Calculated properties

When a Cl atom (in Cl5W; bonded to W) of reacted WCl6 (split into Cl5W (on Ir) and Cl (on Ir)) on pristine Ir(111) (surface concentration Γ = 0.98 nm⁻²) is calculated with r2SCAN ΔSCF on r2SCAN+rVV10 geometries (remark: its lab check passed, but had no case like this; other products may be lower; a charge-transfer final state, so the main line may lie higher), the Cl 2p3/2 XPS peak position on a Fermi-referenced binding-energy scale calibrated with one measured line is 197.66 eV. When the reaction [C4H12NSi]* + Mo(NMe2)4 → NMe2* + [C4H12NSi]Mo(NMe2)3* (Mo(NMe2)4 = tetrakis(dimethylamido)molybdenum) at a full inhibitor layer of bis(dimethylamino)dimethylsilane (bound by SiMe2(NMe2)2 → SiC4H12N* + C2H6N*; 1.1 per nm²), less one molecule per cell, on clean TiN(100) (in-plane cell area 1.78 nm²) is calculated with r2SCAN+rVV10 (remark: not checked against measurements; from a constrained structure, not a true saddle), the TS energy relative to separated reactants is 3.00 eV and the activation barrier relative to the adsorbed state is 6.22 eV. When the removal of one surface atom as GaF3(g) on restructured amorphous InGaZnO4 surface bearing OH groups following uptake of 3.4 HF per nm² (1.16 nm² slab cell) is calculated with r2SCAN+rVV10 (remark: not checked against measurements; a rebuilt layer, which a real surface needn't reach; an upper bound; one patch of a glass that a learned potential made), the E_removal (easiest site found, any ligands from the surface) is 4.91 eV. We ran ωB97X-D3(BJ) on gaseous SiCl2BrI⁺ (doublet, cation of: bromodichloroiodosilane) and found that its Hirshfeld atomic spin population of bromine is 0.29 and its Hirshfeld atomic spin population of iodine is 0.71.